{"compound": "orthorhombic Sr₂CrO₄Cl", "space_group": "No. 57", "system": "neutral point defect Cᵢ, supercell size: 32 atoms", "method": "r2SCAN", "largest displacement magnitude among host-lattice atoms [angstrom]": 0.956}
{"compound": "monoclinic NaOH", "space_group": "No. 11", "system": "neutral point defect Hᵢ, supercell size: 24 atoms", "method": "PBEsol", "largest displacement magnitude among host-lattice atoms [angstrom]": 0.930}
{"compound": "In3AlO6", "space_group": "R3", "system": "neutral H interstitial, 40-atom cell", "method": "PBEsol", "largest displacement magnitude among host-lattice atoms [angstrom]": 0.248}
{"compound": "AlBAsSb", "space_group": "R3m", "system": "neutral As vacancy, 28-atom cell", "method": "PBE", "largest displacement magnitude among host-lattice atoms [angstrom]": 0.472}
{"compound": "monoclinic NiPS₃", "space_group": "No. 12", "system": "neutral point defect Cᵢ, supercell size: 30 atoms", "method": "rVV10", "largest displacement magnitude among host-lattice atoms [angstrom]": 1.278}
{"compound": "rhombohedral BaPbF₆", "space_group": "No. 166", "system": "neutral point defect Fᵢ, 24-atom simulation cell, +1.6% equibiaxial strain parallel to (0001)", "method": "PBEsol", "largest displacement magnitude among host-lattice atoms [angstrom]": 0.635}
{"compound": "Sr2CaF6", "space_group": "P-3m1", "system": "neutral H interstitial, 36-atom cell", "method": "LDA", "largest displacement magnitude among host-lattice atoms [angstrom]": 0.018}
{"compound": "monoclinic SnSi₅", "space_group": "No. 10", "system": "neutral point defect Oᵢ, supercell size: 24 atoms", "method": "PBE", "largest displacement magnitude among host-lattice atoms [angstrom]": 0.462}
{"compound": "zinc-blende ZnSe", "space_group": "No. 216", "system": "neutral point defect Znᵢ, supercell size: 32 atoms", "method": "PBE", "largest displacement magnitude among host-lattice atoms [angstrom]": 0.106}
{"compound": "rhombohedral Ru₄GeSi₃", "space_group": "No. 146", "system": "neutral point defect Hᵢ, supercell size: 32 atoms", "method": "PBEsol", "largest displacement magnitude among host-lattice atoms [angstrom]": 0.100}
{"compound": "orthorhombic Al₄PAs₃", "space_group": "No. 38", "system": "neutral point defect Hᵢ, supercell size: 32 atoms", "method": "PBE", "largest displacement magnitude among host-lattice atoms [angstrom]": 0.494}
{"compound": "tetragonal ZrSi₅N₈", "space_group": "No. 82", "system": "neutral point defect V_N (next to 2 Si), supercell size: 28 atoms", "method": "LDA", "largest displacement magnitude among host-lattice atoms [angstrom]": 0.335}
{"compound": "monoclinic LuScSi₂O₇", "space_group": "No. 5", "system": "neutral point defect Luᵢ, supercell size: 33 atoms", "method": "r2SCAN", "largest displacement magnitude among host-lattice atoms [angstrom]": 0.838}
{"compound": "m-HfO₂", "system": "neutral point defect Oᵢ, supercell size: 24 atoms", "method": "PBE", "largest displacement magnitude among host-lattice atoms [angstrom]": 0.679}
{"compound": "trigonal Hf₃SnS₈", "space_group": "No. 164", "system": "neutral point defect Hᵢ, supercell size: 36 atoms", "method": "PBE+D3(BJ)", "largest displacement magnitude among host-lattice atoms [angstrom]": 0.214}
{"compound": "monoclinic HfTiMo₂Si₄", "space_group": "No. 12", "system": "neutral point defect Bᵢ, supercell size: 32 atoms", "method": "r2SCAN", "largest displacement magnitude among host-lattice atoms [angstrom]": 0.269}
{"compound": "β-Si₃N₄", "system": "neutral point defect Siᵢ, supercell size: 28 atoms", "method": "PBEsol", "largest displacement magnitude among host-lattice atoms [angstrom]": 0.272}
{"compound": "tetragonal Sc₂O₂Se", "space_group": "No. 139", "system": "neutral point defect Seᵢ, supercell size: 25 atoms", "method": "PBEsol", "largest displacement magnitude among host-lattice atoms [angstrom]": 1.147}
{"compound": "orthorhombic PtNi₃Si₄", "space_group": "No. 38", "system": "neutral point defect Oᵢ, supercell size: 32 atoms", "method": "PBEsol", "largest displacement magnitude among host-lattice atoms [angstrom]": 0.557}
{"compound": "HfZrO4", "space_group": "P21/m", "system": "neutral O vacancy (site 4 of 4), 24-atom cell", "method": "PBEsol", "largest displacement magnitude among host-lattice atoms [angstrom]": 0.176}
{"compound": "monoclinic MnFeV₂O₇", "space_group": "No. 5", "system": "neutral point defect Vac_O (site 4 of 4), supercell size: 33 atoms", "method": "PBE", "largest displacement magnitude among host-lattice atoms [angstrom]": 0.616}
{"compound": "Ga3PO7", "space_group": "R3m", "system": "neutral O interstitial, 33-atom cell", "method": "r2SCAN", "largest displacement magnitude among host-lattice atoms [angstrom]": 0.659}
{"compound": "orthorhombic HfZrTi₂O₈", "space_group": "No. 35", "system": "neutral point defect Hᵢ, supercell size: 24 atoms", "method": "PBE", "largest displacement magnitude among host-lattice atoms [angstrom]": 0.246}
{"compound": "orthorhombic Si₄CGe₃", "space_group": "No. 38", "system": "neutral point defect Geᵢ, supercell size: 32 atoms", "method": "PBEsol", "largest displacement magnitude among host-lattice atoms [angstrom]": 1.137}